1. the gas-phase dissociative electron attachment e⁻ + TiOF2 → TiOF⁻ + F: ωB97M-V//ωB97X-D3(BJ) (remark: not checked against measurements; a ground state's spin is unsure) thermochemical threshold at 0 K 4.89 eV
2. the gas-phase dissociative ionization e⁻ + XeF2 → XeF + F⁺ + 2 e⁻: ωB97M-V//ωB97X-D3(BJ) (remark: not checked against measurements) thermochemical threshold at 0 K 19.65 eV
3. gas-phase DEA reaction HfHCl + e⁻ → HfH + Cl⁻: PBE0-D3(BJ)//ωB97X-D3(BJ) (remark: not checked against measurements) thermochemical threshold at 0 K 1.73 eV
4. reaction ZrF₂Cl₂(g) + e⁻ → ZrFCl₂⁻(g) + F(g): PBE0-D3(BJ)//ωB97X-D3(BJ) (remark: not checked against measurements; a ground state's spin is unsure) thermochemical threshold at 0 K 5.30 eV
5. the gas-phase dissociative electron attachment e⁻ + AcOMe → CH3OCO + CH3⁻, parent molecule: methyl acetate: PBE0-D3(BJ)//ωB97X-D3(BJ) (remark: not checked against measurements) thermochemical threshold at 0 K 4.03 eV
6. gas-phase ion-pair formation e⁻ + NHtBu → tBu⁺ + NH⁻ + e⁻, parent molecule: tert-butylaminyl radical: B2GP-PLYP-D3(BJ)//ωB97X-D3(BJ) (remark: not checked against measurements) thermochemical threshold at 0 K 9.66 eV
7. the gas-phase dissociative ionization e⁻ + BMe2(NMe2) → BMe2⁺ + NMe2 + 2 e⁻: r2SCAN-D4//ωB97X-D3(BJ) (remark: not checked against measurements) thermochemical threshold at 0 K 10.98 eV
8. gas-phase ion-pair formation e⁻ + HfMeF3 → HfF3⁺ + CH3⁻ + e⁻: ωB97M-V//ωB97X-D3(BJ) (remark: not checked against measurements) thermochemical threshold at 0 K 11.44 eV
9. gas-phase DEA reaction IrOCl₃ + e⁻ → IrCl₃ + O⁻: CCSD(T)//ωB97X-D3(BJ) (remark: not checked against measurements; some of this molecule's thresholds have a large triples correction) thermochemical threshold at 0 K 2.57 eV
10. the gas-phase ion-pair formation e⁻ + Co2(CO)8 → Co(CO)4⁺ + Co(CO)4⁻ + e⁻: PBE0-D3(BJ)//ωB97X-D3(BJ) (remark: not checked against measurements; a ground state's spin is unsure) thermochemical threshold at 0 K 5.73 eV
11. process e⁻ + MoCl(CO) → MoCl⁻ + CO (DEA, gas phase): CCSD(T)//ωB97X-D3(BJ) (remark: not checked against measurements; a ground state's spin is unsure) thermochemical threshold at 0 K 0.18 eV
12. the gas-phase dissociative electron attachment e⁻ + SeO2Cl → SeO2 + Cl⁻: ωB97M-V//ωB97X-D3(BJ) (remark: not checked against measurements) thermochemical threshold at 0 K -2.98 eV